DFT results

ZrCrN2 (P-6m2)
functional: PET-OMat-S (machine-learned potential)
shear modulus (VRH average): 64.17 GPa
E<sub>Hill</sub>: 172.6 GPa
stiffness matrix element C11: 304.0 GPa
stiffness matrix element C12: 107.5 GPa
stiffness matrix element C13: 97.13 GPa
stiffness matrix element C33: 480.9 GPa

Zr<sub>2</sub>WTiSi<sub>4</sub> (Pm)
functional: SevenNet-l3i5 (machine-learned potential)
shear modulus (VRH average): 67.02 GPa
E<sub>Hill</sub>: 176.5 GPa
ν<sub>H</sub>: 0.317
polycrystalline longitudinal sound velocity: 6.064 km/s
polycrystalline transverse sound velocity: 3.139 km/s
Debye temperature (elastic): 414.6 K

ordered Ge<sub>0.5</sub>Si<sub>0.5</sub>C (P6<sub>3</sub>mc)
functional: PBE
shear modulus (VRH average): 164.8 GPa
E<sub>Hill</sub>: 384.3 GPa
stiffness matrix element C11: 433.6 GPa
stiffness matrix element C12: 94.39 GPa
stiffness matrix element C13: 49.09 GPa

Cs<sub>2</sub>Cd<sub>3</sub>N<sub>2</sub>Se (P6/mmm)
functional: MACE-MPA-0 (machine-learned potential)
shear modulus (VRH average): 4.76 GPa
E<sub>Hill</sub>: 13.51 GPa
stiffness matrix element C11: 60.53 GPa
stiffness matrix element C12: 54.82 GPa
stiffness matrix element C13: 7.65 GPa
stiffness matrix element C33: 29.68 GPa

LuIn<sub>2</sub>Al (P4/mmm), keeping the LuIn<sub>2</sub>Ga lattice
functional: PBEsol
shear modulus (VRH average): 36.68 GPa
E<sub>Hill</sub>: 93.58 GPa
stiffness matrix element C11: 118.6 GPa
stiffness matrix element C12: 46.20 GPa
stiffness matrix element C13: 47.02 GPa
stiffness matrix element C33: 108.8 GPa

InCu<sub>7</sub>O<sub>4</sub> (C2/m)
functional: MACE-MPA-0 (machine-learned potential)
shear modulus (VRH average): 8.01 GPa
E<sub>Hill</sub>: 23.09 GPa
ν<sub>H</sub>: 0.441
polycrystalline longitudinal sound velocity: 3.575 km/s
polycrystalline transverse sound velocity: 1.158 km/s
Debye temperature (elastic): 161.1 K

Co<sub>3</sub>PdCu<sub>2</sub> (P3m1)
functional: MACE-MPA-0 (machine-learned potential)
shear modulus (VRH average): 78.59 GPa
E<sub>Hill</sub>: 203.1 GPa
stiffness matrix element C11: 294.1 GPa
stiffness matrix element C12: 123.9 GPa
stiffness matrix element C13: 81.60 GPa
stiffness matrix element C33: 304.9 GPa

InGaAsSb (P3m1)
functional: PET-MAD-S 1.6 (machine-learned potential)
shear modulus (VRH average): 28.44 GPa
E<sub>Hill</sub>: 72.17 GPa
stiffness matrix element C11: 93.03 GPa
stiffness matrix element C12: 36.77 GPa
stiffness matrix element C13: 24.14 GPa
stiffness matrix element C33: 112.7 GPa

FeCo<sub>2</sub>Pd (Pmmm)
functional: EAM (force field)
shear modulus (VRH average): 49.23 GPa
E<sub>Hill</sub>: 134.5 GPa
ν<sub>H</sub>: 0.366
polycrystalline longitudinal sound velocity: 4.962 km/s
polycrystalline transverse sound velocity: 2.281 km/s
Debye temperature (elastic): 331.6 K

Fe<sub>7</sub>Pt (Cmmm)
functional: EAM (force field)
shear modulus (VRH average): 88.56 GPa
E<sub>Hill</sub>: 232.4 GPa
ν<sub>H</sub>: 0.312
polycrystalline longitudinal sound velocity: 5.547 km/s
polycrystalline transverse sound velocity: 2.899 km/s
Debye temperature (elastic): 427.3 K

Zn<sub>7</sub>S<sub>4</sub>Se<sub>3</sub> (R3m)
functional: PET-OMAD-S+D3(BJ) (machine-learned potential)
shear modulus (VRH average): 31.01 GPa
E<sub>Hill</sub>: 81.78 GPa
stiffness matrix element C11: 125.5 GPa
stiffness matrix element C12: 53.41 GPa
stiffness matrix element C13: 45.71 GPa
stiffness matrix element C33: 134.7 GPa

Mn3Fe4Co (C2/m)
functional: MEAM (force field)
shear modulus (VRH average): 69.29 GPa
E<sub>Hill</sub>: 183.1 GPa